Calculated properties

Ca6MoO8(110) slab [I4/mmm, No. 139], Ca2MoO4-terminated, with O beneath, from the bulk band edges
functional: r2SCAN+U
electron affinity: 1.73 eV